Simulation summary

Task: estimate the HISS result for interstitial H in amorphous In-W oxide (In:W = 5:1) (remark: a learned potential made the glass; not checked against measurements; leaves out levels buried in the valence band).
Answer: standard deviation over sites of the occupied Kohn-Sham defect level, charge -1, hydroxyl beside two trapped electrons 0.26 eV

Task: estimate the r2SCAN result for an O vacancy in amorphous Ga-Sn oxide (Ga:Sn = 1:1) (remark: a learned potential made the glass; probably too shallow; leaves out levels buried in the valence band; some of its traps are shallow in r2SCAN, and may ionise in a larger cell).
Answer: σ(occupied KS defect level) over sites, q = 0 0.41 eV